Computed values

B3LYP-D4/C-PCM predicts that the first intermediate in the aqueous cleavage of the Si-Si bond of SiH2(OH)-SiH(SiH3)2 (a cluster model of silicon) by HF (3 further explicit waters, etchant at 1 mol/L, associative path; at this point: adduct) has a Si-Si distance (bond to the leaving group) of 2.363 Å, a Si-F distance (new bond) of 1.818 Å and an angle between the new bond and the bond to the leaving group of 89 degrees.
B3LYP-D4/C-PCM gives the first transition state in the aqueous cleavage of the Si-Si bond of SiF2-Si on an edge of a ten-atom cage cut from silicon and capped with H, as on a (100) face (a cluster model of silicon) by water (3 further explicit waters, in pure water, associative path; at this point: Si-O forms and H transfer) a Si-Si distance (bond to the leaving group) of 2.367 Å, a magnitude of the imaginary frequency of 357 cm-1, a Si-O distance (forming bond) of 1.865 Å and an angle between the forming bond and the bond to the leaving group of 93 degrees.
B3LYP-D4/C-PCM gives the intermediate in the aqueous cleavage of the Si-Si bond of Si(AsH2)(SiH3)(OH)-SiH3 (a cluster model of silicon with arsenic) by water (3 further explicit waters, in pure water, direct path with no adduct; at this point: with the bond broken and a new group on the center) a Si-Si distance (bond to the leaving group) of 4.115 Å.
B3LYP-D4/C-PCM gives the third transition state in the aqueous cleavage of the Si-Si bond of Si(SiH3)(OH)2-SiH3 (a cluster model of silicon) by OH⁻ (3 further explicit waters, etchant at 1 mol/L, associative path; at this point: H transfer) a Si-Si distance (bond to the leaving group) of 4.084 Å and a magnitude of the imaginary frequency of 1021 cm-1.
B3LYP-D4/C-PCM gives the second transition state in the aqueous cleavage of the Si-Si bond of Si(SiH3)(OH)F-SiH3 (a cluster model of silicon) by F⁻ (3 further explicit waters, etchant at 1 mol/L, associative path; at this point: Si-Si breaks) a Si-Si distance (bond to the leaving group) of 3.229 Å and a magnitude of the imaginary frequency of 102 cm-1.
B3LYP-D4/C-PCM gives the transition state in the aqueous cleavage of the Si-Si bond of Si(SiH3)2(OH)-SiH3 (a cluster model of silicon) by water (1 further explicit water, in pure water, direct path with no adduct; at this point: Si-O forms, Si-Si breaks and H transfer) a Si-Si distance (bond to the leaving group) of 3.337 Å, a magnitude of the imaginary frequency of 105 cm-1, a Si-O distance (forming bond) of 1.755 Å and an angle between the forming bond and the bond to the leaving group of 71 degrees.
B3LYP-D4/C-PCM predicts that the first transition state in the aqueous cleavage of the Si-Si bond of SiH2(OH)-Si(OH)3 (a cluster model of silicon) by water (3 further explicit waters, in pure water, associative path; at this point: Si-O forms and H transfer) has a Si-Si distance (bond to the leaving group) of 2.351 Å, a magnitude of the imaginary frequency of 168 cm-1, a Si-O distance (forming bond) of 1.793 Å and an angle between the forming bond and the bond to the leaving group of 107 degrees.
B3LYP-D4/C-PCM gives the first transition state in the aqueous oxidation of the Si-Si bond of SiH2(OH)-Si(SiH3)2GeH3 (a cluster model of SiGe) by peracetic acid (3 further explicit waters, etchant at 1 mol/L, multistep oxidation; at this point: Si-O forms and H transfer) a Si-Si distance (bond to the leaving group) of 2.374 Å, a magnitude of the imaginary frequency of 103 cm-1, a Si-O distance (forming bond) of 1.922 Å and an angle between the forming bond and the bond to the leaving group of 91 degrees.